- Li3Al2GaO6 (space group C2/m, #12): hybrid DFT (HSE06) (remark: doubtful: it includes the strain energy of another functional's geometry) formation energy referenced to the R-3m phases of LiAlO2 and LiGaO2 7.460 meV/atom